{"formula": "YZrCu2As3", "sg": "R3m", "xc": "r2SCAN meta-GGA", "volume [Å³/atom]": 19}
{"formula": "WNiSi", "sg": "Pnma", "xc": "r2SCAN meta-GGA", "volume [Å³/atom]": 13}